| crystal | symmetry | theory | result |
|---|---|---|---|
| ordered Mg0.25Cd0.75S | No. 12 | r2SCAN | S-site bond length averaged over the 6 nearest neighbours 2.700 Å |
| TaNb2S6 | No. 8 | rVV10 | density of states N(E) averaged over approximately E_F ± 0.4 eV 0.709 states/eV per atom; arithmetic mean of the Voigt and Reuss shear moduli 26.67 GPa; Young's modulus (Voigt–Reuss–Hill average) 68.38 GPa; frequency of the highest optical mode at Γ in the computed cell 376.3 1/cm; mixing enthalpy with respect to R3m TaS2 and R3m NbS2 -0.998 meV atom⁻¹; Poisson's ratio (Hill) 0.282 |